Simulation summary

According to PET-MAD-S 1.6 (machine-learned potential), the neutral Ga_Pd defect (4-fold site) in Ca2PtPd3Ga4 (No. 115) (30-atom cell, from the pure elements) (remark: doubtful: it relaxed to a cell whose proportions differ from the given one's by over 8%) has a formation energy of 0.9 eV.
At the DFT (LDA) level, Pb substituting for Sn in Ag2HgSnSTe3 (Cm) (1 in 4) (remark: doubtful: it includes the strain energy of another functional's geometry) shows a substitution energy of 0.4 eV.
At the hybrid DFT (HSE06) level, the Cu_Ru defect in SrRuGe3 (No. 107) (1 in 5) shows a density of states within about 0.4 eV of the Fermi level of 0.376 states/eV per atom.
At the r2SCAN+SOC level, Pd3AuSn (001) (No. 15) (6.9 Å film) (remark: doubtful: it includes the strain energy of another functional's geometry) shows a surface energy of 1.1 J/m².
According to vdW-DF-cx, Cu2ZnSnS4 (I-4) has a theoretical gap between filled and empty levels of 0.185 eV.
According to DFT-PBEsol, NiCu4 (I4/mmm) has a volume of 11 Å³ per atom.
At the HISS+SOC level, ordered Ba0.5Sr0.25Ca0.25 (110) (No. 99) (13.5 Å film) shows a work function of 2.6 eV.
According to MACE-MPA-0 (machine-learned potential), the (100) surface of WAg (Cmme) (7.9 Å film) has a surface energy of 1.8 J/m².
According to hybrid DFT (HSE06), a (001) slab of Pb2RuBiO6 (about 8 Å thick (on the ordered crystal's own axes), with Sr for the outermost Pb) has an ionization energy of 3.9 eV.
At the DFT (LDA) level, FeAlF6 (No. 163) shows a theoretical widest gap near the Fermi level of 1.981 eV and a theoretical gap between filled and empty levels of 1.981 eV.
According to rMS-RPBEl, the Hf_Ta defect in ScTaRuIr (No. 216) (1 in 8) has a density of states within about 0.4 eV of the Fermi level of 0.797 states/eV per atom.
At the DFT (r2SCAN) level, Fe substituting for Pt (site 2 of 2) in Pt3AuZn4 (P4/mmm) (1 in 12) shows a substitution energy of 1.6 eV.